Computed values

When the gas-phase dissociative electron attachment e⁻ + CrCp(OH) → CrCp⁻ + OH is calculated with CCSD(T)//ωB97X-D3(BJ) (remark: not checked against measurements), the thermochemical threshold at 0 K is 3.74 eV.
We ran r2SCAN ΔSCF on r2SCAN+rVV10 geometries on a Xe atom (no bond to the surface) of reacted XeF2 (split into Xe (with no bond to the surface), F (on Ga) and F (on As)) on bare, unpassivated (110) GaAs (at a coverage of 0.74/nm²) (remark: not checked against measurements; other products may be lower) and found that its XPS chemical shift of Xe 3d5/2 vs. Xe bonded to 2 F in XeF₂(g) is -4.45 eV, its initial-state contribution to the Xe 3d5/2 core-level shift relative to Xe bonded to 2 F in gas-phase XeF₂ is -2.66 eV and its Xe 3d5/2 core-level shift minus its initial-state part, relative to Xe bonded to 2 F in gas-phase XeF₂ is -1.79 eV.
When bromine transfer from adsorbed MoBr₂ to the Si-terminated (10-11) surface of hexagonal MoSi₂ to form adsorbed MoBr is calculated with rev-vdW-DF2 (remark: this method puts whole depositions too far uphill; the surface itself rearranges), the reaction energy with each species adsorbed separately is -0.34 eV.
When a N_Si substituent at a Si dangling-bond site with three C back-bonds near the Al₂O₃/4H-SiC(0001) interface (depth 0.9 Å in the 4H-SiC, Al₂O₃ on Si-face (0001), interface 1) is calculated with HISS (remark: one site in one model; the same calculation in HSE06 missed its lab check), the trap energy ET − EV for the +1/0 transition, with EV of 4H-SiC is 1.14 eV and the trap energy ET − EV for the 0/-1 transition, with EV of 4H-SiC is 3.59 eV.